Simulation summary

Calculations on a Te substitutional on O (Te_O) in monoclinic ZrO2 (charge -1, spin 1/2, on the O site with 3 Zr at a mean 2.09 Å, about C1 symmetry, nucleus: Zr with 6 O at 2.11 to 2.26 Å and 1 Te at 2.60 Å, with the most spin) with HSE (remark: hardly checked against measurements for such a metal; much of the isotropic part may be the PAW potential's error; the isotropic part is numerically unsure by about 3 MHz; the orbital term is left out, and may be large; the isotropic part lacks core polarization) yield a ⁹¹Zr principal hyperfine coupling constant of smallest magnitude of 40.1 MHz, a ⁹¹Zr principal hyperfine coupling constant of intermediate magnitude of 54.0 MHz and a ⁹¹Zr hyperfine interaction tensor eigenvalue of greatest magnitude of 81.2 MHz.